Computed values

HSE06 gives NiC2N2SeS (Cm) (UUD spin structure) (remark: doubtful) an energy relative to the parallel start of 12.55 meV per Ni atom.

r2SCAN+rVV10 gives NiO (I4/mmm) (UUD spin structure) (remark: doubtful) an energy relative to the parallel start of -120.4 meV per Ni atom.